Compound  Symmetry  Case  Method  Remark  Result  experiment
ordered In0.5Ga0.5S  R3m  two-dimensional structure, 2-layer slab  HSE06@PBE  doubtful  ionization potential (IP) 6.77 eV  -
rocksalt PbSe  Fm-3m  (001) surface plane, 12.2 Å thin film  RPBE  -  calculated energy band gap 1.00 eV  bulk PbSe (cubic, Fm-3m): band gap 0.27 eV (300 K)